First-principles data

According to r2SCAN meta-GGA, Co4Ni3 in Immm has a wavelength (dip in reflectance) of 540 nm and a reflectance (dip in reflectance) of 61 %. According to r2SCAN meta-GGA, monoclinic AgCu3F6 in C2/m has an elastic constant (C44) of 4.0 GPa, an elastic constant (C55) of 10.8 GPa, an elastic constant (C66) of 33.0 GPa, an elastic constant (C15) of -20.4 GPa, an elastic constant (C25) of -6.7 GPa and an elastic constant (C35) of -12.3 GPa. At the r2SCAN meta-GGA level, SrZrTeO6 in P-31c shows a r2SCAN gap without the coupling of 3.68 eV. According to r2SCAN meta-GGA, triclinic Ag3PuCl2F6 in P-1 has a volume of 18 Å³ per atom.